## gas-phase reaction RuCl3 + SiH4 → RuHCl2 + SiH3Cl
transition-state theory on CCSD(T)//PBE0-D3(BJ) results
remark: not checked against measurements; the program warned about an electronic state; the reactants first form a complex; oxidative addition wasn't searched; at the collision or kT/h limit
lg(k′/s⁻¹) at 200 °C and 100 Pa coreactant partial pressure, pseudo-first-order: 6.9

## gas-phase reaction HfCp2Me2 + H2O → HfCp2Me(OH) + CH4
transition-state theory on r2SCAN-D4//PBE0-D3(BJ) results
remark: not checked against measurements; the barrier from the reactants' complex may be much higher
lg(k′/s⁻¹) at 200 °C and 100 Pa coreactant partial pressure, pseudo-first-order: -1.6
lg(k′/s⁻¹) at 300 °C and 100 Pa coreactant partial pressure, pseudo-first-order: -1.1
lg(k′/s⁻¹) at 400 °C and 100 Pa coreactant partial pressure, pseudo-first-order: -0.7

## the gas-phase reaction W(OEt)6 + NH3 → W(NH2)(OEt)5 + EtOH
transition-state theory on ωB97M-V//PBE0-D3(BJ) results
remark: not checked against measurements; the barrier from the reactants' complex may be much higher
lg(k′/s⁻¹) at 200 °C and 100 Pa coreactant partial pressure, pseudo-first-order: -10.4
lg(k′/s⁻¹) at 300 °C and 100 Pa coreactant partial pressure, pseudo-first-order: -8.3
lg(k′/s⁻¹) at 400 °C and 100 Pa coreactant partial pressure, pseudo-first-order: -6.8

## gas-phase reaction Ru(EtCp)Me(CO)2 + NH3 → RuMe(NH2)(CO)2 + EtCpH
transition-state theory on PBE0-D3(BJ) results
remark: not checked against measurements; the saddle lies below the separated products; the barrier from the reactants' complex may be much higher
lg(k′/s⁻¹) at 200 °C and 100 Pa coreactant partial pressure, pseudo-first-order: -14.4
lg(k′/s⁻¹) at 300 °C and 100 Pa coreactant partial pressure, pseudo-first-order: -11.6
lg(k′/s⁻¹) at 400 °C and 100 Pa coreactant partial pressure, pseudo-first-order: -9.6

## gas-phase reaction IrCl(PF3)2 + H2 → IrH(PF3)2 + HCl
transition-state theory on PBE0-D3(BJ) results
remark: not checked against measurements; the saddle lies below the separated products; oxidative addition wasn't searched
lg(k′/s⁻¹) at 200 °C and 100 Pa coreactant partial pressure, pseudo-first-order: -3.4
lg(k′/s⁻¹) at 300 °C and 100 Pa coreactant partial pressure, pseudo-first-order: -1.3
lg(k′/s⁻¹) at 400 °C and 100 Pa coreactant partial pressure, pseudo-first-order: 0.2

## gas-phase reaction RuF6 + NH3 → RuF5(NH2) + HF
transition-state theory on ωB97M-V//PBE0-D3(BJ) results
remark: not checked against measurements; the functionals disagree widely; spin-contaminated; the reactants first form a complex; the barrier from the reactants' complex may be much higher; at the collision or kT/h limit
lg(k′/s⁻¹) at 200 °C and 100 Pa coreactant partial pressure, pseudo-first-order: 7.0
lg(k′/s⁻¹) at 300 °C and 100 Pa coreactant partial pressure, pseudo-first-order: 6.9

## the gas-phase reaction NiBr2 + SiH4 → NiHBr + SiH3Br
transition-state theory on ωB97M-V//PBE0-D3(BJ) results
remark: not checked against measurements; the saddle lies below the separated products; the program warned about an electronic state; oxidative addition wasn't searched
lg(k′/s⁻¹) at 200 °C and 100 Pa coreactant partial pressure, pseudo-first-order: -2.6
lg(k′/s⁻¹) at 300 °C and 100 Pa coreactant partial pressure, pseudo-first-order: -1.3
lg(k′/s⁻¹) at 400 °C and 100 Pa coreactant partial pressure, pseudo-first-order: -0.4

## gas-phase reaction SiMe(NMe2)3 + HF → SiF(NMe2)3 + CH4
transition-state theory on ωB97M(2)//PBE0-D3(BJ) results
remark: not checked against measurements; the barrier from the reactants' complex may be much higher
lg(k′/s⁻¹) at 200 °C and 100 Pa coreactant partial pressure, pseudo-first-order: -15.2
lg(k′/s⁻¹) at 300 °C and 100 Pa coreactant partial pressure, pseudo-first-order: -12.2
lg(k′/s⁻¹) at 400 °C and 100 Pa coreactant partial pressure, pseudo-first-order: -10.1

## gas-phase reaction WF6 + H2O → WF5(OH) + HF
transition-state theory on PBE0-D3(BJ) results
remark: not checked against measurements; the barrier from the reactants' complex may be much higher
lg(k′/s⁻¹) at 200 °C and 100 Pa coreactant partial pressure, pseudo-first-order: -5.0
lg(k′/s⁻¹) at 300 °C and 100 Pa coreactant partial pressure, pseudo-first-order: -3.6
lg(k′/s⁻¹) at 400 °C and 100 Pa coreactant partial pressure, pseudo-first-order: -2.7

## gas-phase reaction Bi(NMe2)3 + NH3 → Bi(NH2)(NMe2)2 + HNMe2
transition-state theory on ωB97M-V//PBE0-D3(BJ) results
remark: not checked against measurements; the barrier from the reactants' complex may be much higher
lg(k′/s⁻¹) at 200 °C and 100 Pa coreactant partial pressure, pseudo-first-order: -4.2
lg(k′/s⁻¹) at 300 °C and 100 Pa coreactant partial pressure, pseudo-first-order: -3.0
lg(k′/s⁻¹) at 400 °C and 100 Pa coreactant partial pressure, pseudo-first-order: -2.1

## gas-phase reaction Hf(OEt)4 + H2O → Hf(OH)(OEt)3 + EtOH
transition-state theory on PBE0-D3(BJ) results
remark: not checked against measurements; the saddle lies below the separated products; the reactants first form a complex; the barrier from the reactants' complex may be much higher
lg(k′/s⁻¹) at 200 °C and 100 Pa coreactant partial pressure, pseudo-first-order: 2.4
lg(k′/s⁻¹) at 300 °C and 100 Pa coreactant partial pressure, pseudo-first-order: 2.2
lg(k′/s⁻¹) at 400 °C and 100 Pa coreactant partial pressure, pseudo-first-order: 2.1

## gas-phase reaction MoF6 + H2O → MoF5(OH) + HF
transition-state theory on r2SCAN-D4//PBE0-D3(BJ) results
remark: not checked against measurements; the barrier from the reactants' complex may be much higher
lg(k′/s⁻¹) at 200 °C and 100 Pa coreactant partial pressure, pseudo-first-order: -3.0
lg(k′/s⁻¹) at 300 °C and 100 Pa coreactant partial pressure, pseudo-first-order: -2.0
lg(k′/s⁻¹) at 400 °C and 100 Pa coreactant partial pressure, pseudo-first-order: -1.3

## the gas-phase reaction TaBr5 + H2S → TaBr4(SH) + HBr
transition-state theory on CCSD(T)//PBE0-D3(BJ) results
remark: not checked against measurements; the barrier from the reactants' complex may be much higher
lg(k′/s⁻¹) at 200 °C and 100 Pa coreactant partial pressure, pseudo-first-order: -0.8
lg(k′/s⁻¹) at 300 °C and 100 Pa coreactant partial pressure, pseudo-first-order: -0.2
lg(k′/s⁻¹) at 400 °C and 100 Pa coreactant partial pressure, pseudo-first-order: 0.2

## gas-phase reaction POCl3 + NH3 → POCl2(NH2) + HCl
transition-state theory on r2SCAN-D4//PBE0-D3(BJ) results
remark: not checked against measurements; the barrier from the reactants' complex may be much higher
lg(k′/s⁻¹) at 200 °C and 100 Pa coreactant partial pressure, pseudo-first-order: -7.4
lg(k′/s⁻¹) at 300 °C and 100 Pa coreactant partial pressure, pseudo-first-order: -5.6
lg(k′/s⁻¹) at 400 °C and 100 Pa coreactant partial pressure, pseudo-first-order: -4.4

## gas-phase reaction Co(acac)3 + H2 → CoH(acac)2 + Hacac, acac: acetylacetonato
transition-state theory on PBE0-D3(BJ) results
remark: not checked against measurements; oxidative addition wasn't searched
lg(k′/s⁻¹) at 200 °C and 100 Pa coreactant partial pressure, pseudo-first-order: -12.4
lg(k′/s⁻¹) at 300 °C and 100 Pa coreactant partial pressure, pseudo-first-order: -9.1
lg(k′/s⁻¹) at 400 °C and 100 Pa coreactant partial pressure, pseudo-first-order: -6.9

## gas-phase reaction Ru(allyl)2(CO)2 + NH3 → Ru(allyl)(NH2)(CO)2 + propene
transition-state theory on r2SCAN-D4//PBE0-D3(BJ) results
remark: not checked against measurements; the saddle lies below the separated products; the barrier from the reactants' complex may be much higher
lg(k′/s⁻¹) at 200 °C and 100 Pa coreactant partial pressure, pseudo-first-order: -3.2
lg(k′/s⁻¹) at 300 °C and 100 Pa coreactant partial pressure, pseudo-first-order: -2.2
lg(k′/s⁻¹) at 400 °C and 100 Pa coreactant partial pressure, pseudo-first-order: -1.6

## the gas-phase reaction P(OMe)3 + NH3 → P(NH2)(OMe)2 + MeOH
transition-state theory on ωB97M-V//PBE0-D3(BJ) results
remark: not checked against measurements; the barrier from the reactants' complex may be much higher
lg(k′/s⁻¹) at 200 °C and 100 Pa coreactant partial pressure, pseudo-first-order: -20.0
lg(k′/s⁻¹) at 300 °C and 100 Pa coreactant partial pressure, pseudo-first-order: -16.2
lg(k′/s⁻¹) at 400 °C and 100 Pa coreactant partial pressure, pseudo-first-order: -13.5

## gas-phase reaction AsCl3 + H2O → AsCl2(OH) + HCl
transition-state theory on CCSD(T)//PBE0-D3(BJ) results
remark: not checked against measurements; the barrier from the reactants' complex may be much higher
lg(k′/s⁻¹) at 200 °C and 100 Pa coreactant partial pressure, pseudo-first-order: -5.5
lg(k′/s⁻¹) at 300 °C and 100 Pa coreactant partial pressure, pseudo-first-order: -4.1
lg(k′/s⁻¹) at 400 °C and 100 Pa coreactant partial pressure, pseudo-first-order: -3.1

## gas-phase reaction NiI2 + SiH4 → NiHI + SiH3I
transition-state theory on ωB97M(2)//PBE0-D3(BJ) results
remark: not checked against measurements; the saddle lies below the separated products; oxidative addition wasn't searched
lg(k′/s⁻¹) at 200 °C and 100 Pa coreactant partial pressure, pseudo-first-order: -3.6
lg(k′/s⁻¹) at 300 °C and 100 Pa coreactant partial pressure, pseudo-first-order: -2.2
lg(k′/s⁻¹) at 400 °C and 100 Pa coreactant partial pressure, pseudo-first-order: -1.2

## gas-phase reaction Zr(OiPr)4 + HF → ZrF(OiPr)3 + iPrOH
transition-state theory on ωB97M(2)//PBE0-D3(BJ) results
remark: not checked against measurements; the reactants first form a complex; the barrier from the reactants' complex may be much higher
lg(k′/s⁻¹) at 200 °C and 100 Pa coreactant partial pressure, pseudo-first-order: 6.0
lg(k′/s⁻¹) at 300 °C and 100 Pa coreactant partial pressure, pseudo-first-order: 5.2
lg(k′/s⁻¹) at 400 °C and 100 Pa coreactant partial pressure, pseudo-first-order: 4.6

## gas-phase reaction AlCl3 + H2O → AlCl2(OH) + HCl
transition-state theory on ωB97M(2)//ωB97M-V results
remark: not checked against measurements; the saddle lies below the separated products; the reactants first form a complex; the barrier from the reactants' complex may be much higher
lg(k′/s⁻¹) at 200 °C and 100 Pa coreactant partial pressure, pseudo-first-order: 4.8
lg(k′/s⁻¹) at 300 °C and 100 Pa coreactant partial pressure, pseudo-first-order: 4.5
lg(k′/s⁻¹) at 400 °C and 100 Pa coreactant partial pressure, pseudo-first-order: 4.4

## gas-phase reaction Se(OEt)2 + H2O → Se(OH)(OEt) + EtOH
transition-state theory on CCSD(T)//PBE0-D3(BJ) results
remark: not checked against measurements; the barrier from the reactants' complex may be much higher
lg(k′/s⁻¹) at 200 °C and 100 Pa coreactant partial pressure, pseudo-first-order: -12.1
lg(k′/s⁻¹) at 300 °C and 100 Pa coreactant partial pressure, pseudo-first-order: -9.6
lg(k′/s⁻¹) at 400 °C and 100 Pa coreactant partial pressure, pseudo-first-order: -7.9

## gas-phase reaction WO2Br2 + SiH4 → WO2HBr + SiH3Br
transition-state theory on PBE0-D3(BJ) results
remark: not checked against measurements
lg(k′/s⁻¹) at 200 °C and 100 Pa coreactant partial pressure, pseudo-first-order: -8.0
lg(k′/s⁻¹) at 300 °C and 100 Pa coreactant partial pressure, pseudo-first-order: -6.1
lg(k′/s⁻¹) at 400 °C and 100 Pa coreactant partial pressure, pseudo-first-order: -4.8

## gas-phase reaction SbEt3 + HF → SbEt2F + C2H6
transition-state theory on ωB97M(2)//PBE0-D3(BJ) results
remark: not checked against measurements; the barrier from the reactants' complex may be much higher
lg(k′/s⁻¹) at 200 °C and 100 Pa coreactant partial pressure, pseudo-first-order: -11.9
lg(k′/s⁻¹) at 300 °C and 100 Pa coreactant partial pressure, pseudo-first-order: -9.3
lg(k′/s⁻¹) at 400 °C and 100 Pa coreactant partial pressure, pseudo-first-order: -7.4